Computed values

rhombohedral Li₄NI (R3̄m), neutral I vacancy (VI), 24-atom host supercell / HSE03 (remark: doubtful: the moment doesn't fit the electron count, so bands are partly filled on this k-mesh) / calculated maximum bandgap in the neighbourhood of the Fermi energy 0.469 eV / calculated ε(lowest unoccupied) − ε(highest occupied) 0.000 eV / total magnetization of the cell 0.502 μB / maximum spin magnetic moment on a single atom 0.010 μB